When BaGe2V2O8 (P-3m1) is calculated with r2SCAN, the net magnetic moment μ is 0.31 μB/atom.
When A15 IrTi3 (Pm-3n) (-1.6% uniaxial strain along [111]) is calculated with PBE, the lowest optical phonon frequency at Γ (imaginary shown as negative) is 110.1 1/cm.
When SnSi2N4 (Imma) is calculated with PBEsol, the harmonic average of the effective mass of holes over crystal directions is 0.631 m_0.
We ran PET-OMat-S (machine-learned potential) on PtKS6I (P-31c) and found that its cell volume per atom is 28.5 Å^3/atom.